Computed values

Crystal, Case, Functional, Remark, Initial-state adsorption energy E_ad (negative for binding) [eV], E(product) − E(separated reactants) [eV]
(110) surface of silicon with every outermost atom terminated by a single hydrogen atom, "etch step (*Si)(*SiH)SiF2 + HCl(g) → (*SiH)SiClF2 + *SiH (HCl breaking the Si-Si back bond; once the site has reacted with 1 HF), A_cell = 1.25 nm²", HSE06-D3(BJ)//r2SCAN+rVV10 with a CCSD(T) cluster correction, not checked against measurements, -0.21, -1.52